We ran r2SCAN meta-GGA on the oxygen vacancy complexed with 2 F in the vicinity of the interface of amorphous Al2O3 with bixbyite-type In2O3(001) (in the amorphous Al2O3, 1.9 Å away from interface 1) (remark: one site in one model; not checked against measurements) and found that its energy required to remove 2 F as free atoms, with the charge staying at 0 is 12.36 eV.

When a surface Si atom (bonded to 3 Si, and to C of the adsorbate; 1.9 Å below the adsorbate-free surface's top heavy atom) beside reacted GaMe3 (split into C2H6ClGa (with Cl from the slab, with no bond to the surface) and CH3 (on Si)) on Si(100)-(2×1):Cl with Cl–Si–Si–Cl dimers (at a coverage of 0.85/nm²) is calculated with r2SCAN ΔSCF on r2SCAN+rVV10 geometries (remark: its lab check passed, but had no case like this; other products may be lower), the Si 2p3/2 binding energy (referenced to the vacuum level of the adsorbate-free surface, calibrated to one measured line) is 105.10 eV, the XPS chemical shift of Si 2p3/2 from the substrate component is 0.18 eV, the Si 2p3/2 CLS in the initial-state approximation, relative to the substrate peak is -0.04 eV and the Si 2p3/2 final-state shift vs. the substrate line is 0.22 eV.

We ran HSE06 on r2SCAN geometries on an O atom (bonded to 3 In at 2.04 to 2.21 Å) in In2O3 in the amorphous state (melt-quench model no. 4, without defects) (remark: such values missed their lab check; a learned potential made the glass) and found that its ¹⁷O C_Q is -4.53 MHz.

We ran r2SCAN-D4//ωB97X-D3(BJ) on the gas-phase dissociation Al(MeCp)Me → AlMe + MeCp (remark: not checked against measurements) and found that its bond strength (BDE, 0 K) is 2.14 eV.

We ran B2GP-PLYP-D3(BJ)//ωB97X-D3(BJ) on the gas-phase dissociative electron attachment e⁻ + ZrCl3(Me-amd) → ZrCl3 + Me-amd⁻ (Me-amd: N,N'-dimethylacetamidinato) (remark: not checked against measurements) and found that its thermodynamic threshold energy at 0 K is 3.24 eV.

When CaGe2 (P63mc) (r2SCAN structure) is calculated with LAK, the a-axis ρ₀λ figure of merit in the constant-mean-free-path approximation is 134 ×10⁻¹⁶ Ω m², the resistivity–mean free path product for transport along c, constant-λ approximation is 191 ×10⁻¹⁶ Ω m² and the ρλ product (constant mean free path, from the direction-averaged conductivity) is 149 ×10⁻¹⁶ Ω m².

When dissociation of adsorbed Si2 into 2 Si adatoms on the Al-terminated RuAl(100) surface is calculated with RPBE//rev-vdW-DF2, the activation energy from the adsorbed reactant is 0.87 eV.

We ran optB88-vdW//rev-vdW-DF2 on the reaction Ru(cymene)(chd)* → Ru(cyclo[CH2CHCHCHCHCH])(cymene)* + H* on Ru(0001) (chd: 1,3-cyclohexadiene, cymene: p-cymene) (remark: the same calculation in rev-vdW-DF2 missed its lab check) and found that its activation energy from the adsorbed reactant is 0.75 eV and its transition-state energy referenced to the vapor-phase reactant is -1.01 eV.

We ran transition-state theory on ωB97M(2)//PBE0-D3(BJ) on the gas-phase reaction P(OEt)3 → PH(OEt)2 + MeCHO (remark: not checked against measurements) and found that its decadic logarithm of k∞ in s⁻¹ at a temperature of 200 °C is -16.6, its decadic logarithm of k∞ in s⁻¹ at a temperature of 300 °C is -11.5 and its decadic logarithm of k∞ in s⁻¹ at a temperature of 400 °C is -7.8.

We ran CCSD(T)//ωB97X-D3(BJ) on the gas-phase ion-pair formation e⁻ + SiFClBr2 → SiFClBr⁺ + Br⁻ + e⁻ (remark: not checked against measurements) and found that its thermodynamic threshold energy at 0 K is 8.71 eV.

When the Ge–Ba pair (neutral atoms, isolated) (lowest state found, V(r)/(Z_1Z_2e²/4πε_0r)) is calculated with scalar-relativistic r2SCAN (remark: not checked against measurements), the screening function at r = 0.3 Å is 0.121, the screening function at r = 0.35 Å is 0.0960, the screening function at r = 0.4 Å is 0.0762, the screening function at r = 0.45 Å is 0.0602, the screening function at r = 0.5 Å is 0.0486 and the screening function at r = 0.6 Å is 0.0329.

When Ir (fcc) sigma-3 (111)[1-10] symmetric tilt grain boundary containing N (one segregated atom for every 0.77 nm² of boundary) is calculated with DFT (PBEsol) (remark: only its sign in r2SCAN was checked against measurements), the Rice-Wang strengthening energy per solute atom (positive = strengthening, negative = embrittling), solute in its most stable site on either fracture surface is -3.16 eV.

We ran DFT (PBEsol) on rhombohedral Sr2Au6Ga3 (R-3c, #167) (crystal structure from r2SCAN) and found that its a-axis ρ₀λ figure of merit in the constant-mean-free-path approximation is 23.6 ×10⁻¹⁶ Ω m², its resistivity–mean free path product for transport along c, constant-λ approximation is 28.3 ×10⁻¹⁶ Ω m² and its ρλ product (constant mean free path, from the direction-averaged conductivity) is 25.0 ×10⁻¹⁶ Ω m².

We ran r2SCAN meta-GGA on interstitial Ru in Ru2Si (Pnma) (having pushed one Si off its site) (remark: may depend on the cell's size) and found that its ΔV_rel, 192-site supercell is 20.9 Å³, its shortest defect–Si distance is 2.44 Å and its Bader charge of the Ru defect atom is 0.01 e.

We ran r2SCAN ΔSCF on r2SCAN+rVV10 geometries on a Si atom (in C6H18N3Si; bonded to 3 N, and to Co of the surface) of reacted SiH(NMe2)3 (split into C6H18N3Si (on Co and Si) and H (on Co)) on pristine CoSi2(111) terminated by a complete Si–Co–Si triple layer (at a coverage of 0.91/nm²) (remark: not checked against measurements; other products may be lower) and found that its core-level Si 2p3/2 binding-energy shift (relative to Si bonded to H and 3 N in gaseous SiH(NMe2)3, after adding the adsorbate-free surface's work function) is 0.48 eV, its initial-state part of the Si 2p3/2 shift (relative to Si bonded to H and 3 N in gaseous SiH(NMe2)3, after adding the adsorbate-free surface's work function) is 3.09 eV and its final-state (screening) part of the Si 2p3/2 shift (relative to Si bonded to H and 3 N in gaseous SiH(NMe2)3, after adding the adsorbate-free surface's work function) is -2.61 eV.

When interstitial O in a non-crystalline In-Ga-Zn mixed oxide (In:Ga:Zn = 3:1:2 by moles of metal) (EF = Ec, μ = ½E(O2), O_a–O_b peroxo species when q = 0, r(O_a–Zn) = 2.16 Å, r(O_a–In) = 2.21, 2.40 Å, r(O_b–In) = 2.12, 2.25 Å) is calculated with r2SCAN meta-GGA (remark: a learned potential made the glass; not checked against measurements, and a related check on crystals missed; a single hole may be bound too weakly; one site in one model; includes a lasting rearrangement of the glass), the ΔEf (charge -1) is -0.30 eV.